We ran harmonic transition-state theory on optB88-vdW//rev-vdW-DF2 on the Mo(CH3)Cl3* fragmentation step giving MoCl3* + CH3* on an Mo(110) slab (remark: the same calculation in rev-vdW-DF2 missed its lab check on barriers; a bond is so stretched that an adsorbate may be little more than its pieces; further bonds break past the saddle) and found that its log10 of the forward rate constant in s⁻¹ at 200 °C is 10.8, its log10 of the forward rate constant in s⁻¹ at 300 °C is 11.3 and its log10 of the forward rate constant in s⁻¹ at 400 °C is 11.6.
We ran harmonic transition-state theory on r2SCAN+rVV10//rev-vdW-DF2 on the reaction Ru(chd)(CO)2* → Ru(CO)2* + chd* on Ru(0001) (chd: 1,3-cyclohexadiene) (remark: the same calculation in rev-vdW-DF2 missed its lab check on barriers; DFT didn't follow the whole path; the saddle is mainly another motion than the bond's breaking) and found that its log10 of the forward rate constant in s⁻¹ at 200 °C is -0.6, its log10 of the forward rate constant in s⁻¹ at 300 °C is 2.0, its log10 of the forward rate constant in s⁻¹ at 400 °C is 3.7 and its log10 of the reverse rate coefficient in s⁻¹ per surface site at 300 °C, for unit coverages of the reacting species is -1.3.
When Al(CH3)* + H* → Al* + CH4* on the Rh(111) surface is calculated with harmonic transition-state theory on RPBE//rev-vdW-DF2, the log10 of the forward rate constant in site⁻¹ s⁻¹ at 200 °C and unit coverages is -5.6, the log10 of the forward rate constant in site⁻¹ s⁻¹ at 300 °C and unit coverages is -2.4, the log10 of the forward rate constant in site⁻¹ s⁻¹ at 400 °C and unit coverages is -0.2 and the log10 of the reverse rate coefficient in s⁻¹ per surface site at 300 °C, for unit coverages of the reacting species is 2.3.